Calculated properties

Within CCSD(T)//ωB97X-D3(BJ), dissociative electron attachment to gas-phase HfCl3(NSi2H6) producing HfCl3⁻ and NSi2H6 (remark: not checked against measurements) is found to have a thermodynamic energy threshold E_thr at 0 K of 3.64 eV. Within DFT-r2SCAN, a K-for-Al substitution in ordered AlSb0.125As0.875 (F-43m) (ordered alloy, 16e site, CN = 4 (As), mean bond 2.48 Å) is found to have a closest potassium–arsenic distance, charge state 0 of 2.92 angstrom, a K off-site displacement, q = 0 of 0.75 angstrom, a closest potassium–arsenic distance, charge state -1 of 2.82 angstrom, a K off-site displacement, q = -1 of 0.61 angstrom, a closest potassium–arsenic distance, charge state -2 of 2.94 angstrom and a K off-site displacement, q = -2 of 0.73 angstrom. The reaction AlI2* + F* → Al vacancy + AlFI2(g) at a top Al atom (originally bonded to 5 F) on α-AlF3(11-20) (in-plane supercell area: 1.39 nm2) was studied in HSE06-D3(BJ)//r²SCAN+rVV10 (remark: not checked against measurements; a state may be metastable), where its desorption energy of the etching product equals 3.40 eV. The Mn_Co-C_i pair in cobalt (Co) (Fm3̄m) (108-site supercell, 1.95 Å apart, sharing 4 host neighbours, C beside 5 Co, antiparallel moments) was studied in DFT-r2SCAN, where its magnetic moment on the Mn atom equals 3.19 μ_B and its magnetic moment on the C atom equals 0.19 μ_B. A Tc-for-Ti substitution in rutile TiO2 (P42/mnm) (spin state with total moment 3 μB for defect charge 0 and 2 μB for defect charge -1) was studied in DFT-HSE06 (remark: depends on the cell's size; the host also self-traps holes; such energies were too low in their lab check), where its vertical emission energy for recombination of a valence band hole with the defect in charge state -1 equals 2.04 eV. V_O + F near the interface of a-ZrO2 on a-SiO2 (at a depth of 0.3 Å in amorphous ZrO2 from interface 1) was studied in DFT-r2SCAN (remark: one site in one model; shallow levels aren't counted), where its equilibrium trap charge state with E_F at E_v of a-ZrO2 equals 1 e and its stable charge state with the Fermi level at the conduction band minimum of a-ZrO2 equals 0.00 e. Within DD-r²SCAN, a pair made of H in an interstitial position and a Cl-for-Te substitution in ZnTe (charge-state-specific ground-state geometry) (remark: the pair may not be bound; not checked against measurements) is found to have a ΔV_rel (q = +2, E_F = E_V) of 27.1 Å3, a relaxation volume at charge +2, Fermi level at the bottom of the conduction band of 60.9 Å3, a lowest (most negative or least positive) strain derivative of the formation energy among defect orientations, (001) biaxial tension, charge state +2, Fermi level at the valence band maximum of -80 meV/%, an upper bound over defect orientations of the formation energy change per unit tensile biaxial strain in the (001) plane, charge +2, Fermi level at VBM of -76 meV/%, a dE_f/dε for uniaxial stress ∥ [110] (ε > 0 in tension, q = +2, E_F = E_VBM, min. over orientations) of -47 meV/% and a strain coefficient of the formation energy (tension positive) for uniaxial loading along [110] with free lateral relaxation, most positive over orientations, charge +2, Fermi level at E_V of -32 meV/%. the polar Pca2₁ phase of Hf0.5Zr0.5O2 with 3.12 cat.% Sr and compensating vacancies on 1.56% of O sites ((111)-oriented film at +2% epitaxial strain, biaxial, one Zr16Hf15SrO63 special quasirandom structure, uniform switching in which polar layers become spacers and vice versa) was studied in r²SCAN+rVV10, where its mean anion shift relative to the cation sublattice equals 0.500 angstrom and its path-averaged effective charge of an anion equals -1.96 e. Within B3LYP-D4/C-PCM, the second activated complex formed as H3PO4 breaks the Si–N bond of Si(NH2)2(OH)–NHSiH3 (a cluster mimicking silicon nitride) in aqueous medium (1 further explicit water, etchant at 1 mol/L, associative path; at this point: 2 H transfers) is found to have a Si–N distance to the leaving group of 1.724 angstrom and an imaginary-mode frequency ν_i (magnitude) of 564 cm-1. Within DFT-HSE06, C on O's site next to Zn on Ga's site in beta-Ga2O3 (C2/m) (charge 0, spin 1/2, on the Ga site with 4 O at a mean 1.84 Å and the O site with 3 Ga at a mean 1.87 Å, about C1 symmetry, nucleus: Ga with 4 O at 1.81 to 2.00 Å, 2.85 Å from the atom with the most spin) is found to have a ⁶⁹Ga quadrupolar coupling constant C_Q of 45.6 MHz, an electric field gradient asymmetry parameter of 0.52, a net spin within the atom's Voronoi cell of 0.003 electrons, an atomic s spin population ρ_s (PAW sphere) of 0.001 electrons, a p-orbital spin population in the atom's PAW sphere of 0.001 electrons and a d contribution to the site's PAW-sphere spin magnetisation of 0.001 electrons. Within DFT-r2SCAN, an O atom (bonded to 4 In; 3.64 Å from the defect) at an O vacancy (charge 0; the missing O was bonded to 4 In; nearest metals In at 1.9 Å, In at 2.1 Å, In at 2.3 Å, In at 2.8 Å and In at 3.9 Å) in amorphous In2O3 (remark: such values missed their lab check; a learned potential made the glass; the structure isn't a minimum in HSE06; it may ionize in a larger cell) is found to have a ¹⁷O quadrupole coupling constant (C_Q) of 2.14 MHz and a quadrupolar asymmetry parameter η_Q of 0.46. Within DFT-r2SCAN, the polar Pca2₁ phase of HfO2 with 6.25 cat.% Y and compensating vacancies on 1.56% of O sites ((111) film with ε_xx = ε_yy = +3% in the film plane, one Hf30Y2O63 SQS supercell, homogeneous reversal via space group Pbcm, O atoms traversing the cation planes) (remark: not checked against measurements) is found to have a barrier height for polarization switching of 197.6 meV per formula unit, a ΔE(reversed − initial), same dopant site occupancy of -3.3 meV per formula unit and a P_s = ΔP/2 along the c axis of 76.8 μC/cm2. Within ωB97M-V/SMD//B3LYP-D4 with 12 explicit outer waters and a learned potential's vibrations, the aqueous conversion of [Ce(C6H5O7)(H2O)5]⁺ (dodecahedral, singlet, ligand bound by 1 alcohol O and 2 carboxyl O, protonated at carboxyl O) to [Ce(C6H5O7)(H2O)6]⁺ (capped square antiprismatic, singlet, ligand bound by 1 alcohol O and 2 carboxyl O, protonated at carboxyl O) (balanced by liquid water; ligand, in any protonation state: citrate) (remark: not checked against measurements; unsure by about 10 kJ/mol) is found to have a standard free energy change ΔG° at 25 °C of 11.0 kJ mol⁻¹. Substitutional Mn on the Ga site at a perfect screw dislocation in GaAs (F-43m) (Burgers vector 1/2⟨110⟩, line along ⟨110⟩, core structure: glide set, reconstructed with a double period, one defect per 16.0 Å of line) was studied in HSE06 on r²SCAN geometries (remark: not checked against measurements), where its stable q (core site, E_F − E_V = E_g/2) equals -1 e, its lowest-formation-energy charge state in the bulk crystal, E_F at midgap equals -1 e, its (0/-1) transition level above the bulk valence band maximum for the defect at the dislocation core equals 0.32 eV and its ε(0/-1) − E_VBM in the bulk equals 0.09 eV. Within HSE06-D3//r²SCAN+rVV10, trisilylamine adsorbed on aminated monoclinic HfO2(001), with 3.8 bridging NH2 and 3.8 bridging OH per nm² (coverage 0.95 per nm², intact) (remark: not checked against measurements; the surface is metastable, as it has a lower form) is found to have a ΔE_ads (negative means binding) of -1.05 eV. Within dielectric-dependent r²SCAN hybrid on r²SCAN geometries, substitutional S on the Zn site at a perfect screw dislocation in ZnS (F-43m) (Burgers vector 1/2⟨110⟩, line along ⟨110⟩, core structure: shuffle set, in the middle of a six-membered ring, one defect per 15.2 Å of line) (remark: the same calculation in r2SCAN missed its lab check in Si; the core shifts or is rebuilt, so it depends on the defects' spacing) is found to have a segregation energy from the bulk (charge state 0) to the dislocation core (charge state -2), Fermi level at mid-gap, sign chosen so that positive means attraction of 2.45 eV. Ni(CH2CHCH2)Cp adsorbed on Ni/Si-terminated NiSi(111) precovered with 2.6 Si per nm² (periodic surface cell of 1.16 square nanometres) was studied in rev-vdW-DF2, where its q_ads (Bader) equals -1.23 e and its adsorption-induced work function change equals -0.81 eV. Within rev-vdW-DF2, C2 adsorbed on CsCl-type RuSi(110), Ru/Si termination, Si precoverage 12.3 nm⁻² (periodic surface cell of 0.97 square nanometres) (remark: the surface itself rearranges) is found to have a d(C_ads–Si_surf), shortest of 1.89 angstrom and a C–C bond length in the adsorbate of 1.37 angstrom. Within HSE06 on r²SCAN geometries, an O atom (bonded to 1 In and 3 Zn; 2.79 Å from the defect) at interstitial H (charge +1; as a hydroxyl; nearest metals Zn at 2.4 Å, Zn at 2.4 Å, Zn at 2.6 Å, Zn at 2.6 Å and In at 2.6 Å) in a-In-Zn-O (cation ratio In:Zn = 1:3) (remark: such values missed their lab check; a learned potential made the glass) is found to have a ¹⁷O quadrupole coupling constant (C_Q) of -1.80 MHz. Within DD-r²SCAN, a pair made of an O vacancy and an Y-for-Zr substitution in monoclinic ZrO2 (P21/c) (charge-state-specific ground-state geometry) (remark: not checked against measurements) is found to have a ΔV_rel (q = +1, E_F = E_V) of 4.6 Å3, a relaxation volume at charge +1, Fermi level at the bottom of the conduction band of 4.9 Å3, a slope of defect formation energy vs. (001) biaxial tensile strain, charge state +1, Fermi level at VBM of -40 meV/% and a first derivative of the defect formation energy with respect to tensile strain, [100] uniaxial stress, q = +1, Fermi level pinned at the top of the valence band of -4 meV/%. the gas-phase dissociative ionization e⁻ + Fe(C2Me2)(CO)4 → Fe(CO)4 + MeC≡CMe⁺ + 2 e⁻ (C2Me2: 2-butyne) was studied in ωB97M-V//ωB97X-D3(BJ) (remark: not checked against measurements; the double hybrid and the other functionals disagree; a ground state's spin is unsure), where its thermodynamic energy threshold E_thr at 0 K equals 10.21 eV. The band of the skeletal bend at CH bonded to two C and Zr (mixed with the bend of CH bonded to two C and Zr; skeletal bend at Zr bonded to five C, two N and O; the higher in wavenumber of 2 such; 2 modes per cell) at the reacting site after the step O-SiMe3* + ZrCp(NMe2)3 → O-Zr(C5H5)(NMe2)2* + SiMe3(NMe2) (earlier: SiMe3(NMe2) binds at O-H and loses NMe2 as HNMe2) on α-cristobalite SiO2(101) slab bearing 4.9 single silanols (≡Si-OH) per square nanometer of surface (slab model with a cell area of 1.6 nm²) was studied in rev-vdW-DF2 (remark: not checked against measurements; the product may have lower forms), where its IR intensity per cell with the field normal to the surface equals 0.4 km/mol. Within rev-vdW-DF2, the band of the in-plane vibration of H bonded to three Ir (the higher in wavenumber of 2 such; one mode per cell) at the reacting site before the step OMe* + H* → MeOH (earlier: MeOH dissociates at a bond to H) on clean Ir(111) (slab model with a cell area of 1.0 nm²) (remark: not checked against measurements) is found to have an IR intensity per cell with the field normal to the surface of 0.0 km/mol. calcium at the Σ5 (210)[001] symmetric tilt grain boundary in bcc molybdenum (solute on the most highly compressed Mo site, 0.89 nm² of boundary per solute atom) was studied in DFT-r2SCAN (remark: this method missed its lab check), where its segregation energy relative to a substitutional site in bulk Mo (negative = favorable segregation) equals 0.17 eV.